Simulation summary

Crystal; Symmetry; System; Method; net spin within the atom's Voronoi cell [electrons]
diamond cubic silicon; Fd-3m, No. 227; complex of tin on a lattice site and an iron interstitial defect (Sn(Si)–Fe(i)), charge +1, spin 3/2, about C2v symmetry, nucleus: Si with 4 Si at 2.35 to 2.36 Å, 4.77 Å from the atom with the most spin, mean of 2 alike; r2SCAN on HSE06 geometries; 0.000